DFT results

La2Cu2O5 [Pbam], Cu–La antisite pair, charge: 0 | r²SCAN (remark: ends as another defect, in which an exchanged atom lies far from the site that it was given) | antisite pair formation energy (nearby sites): 3.50 eV
Y6Ge3S14 [P3], Ge and Y on each other's sites, charge: 0 | r²SCAN | antisite pair formation energy (nearby sites): 0.35 eV
SrCu2Sn2 [C2/m], Cu–Sn antisite pair, charge: 0 | r²SCAN | antisite pair formation energy (nearby sites): 1.21 eV
Ge2SiS4 [P2_1/c], Ge–Si antisite pair, charge: 0 | r2SCAN+rVV10 | antisite pair formation energy (nearby sites): 1.65 eV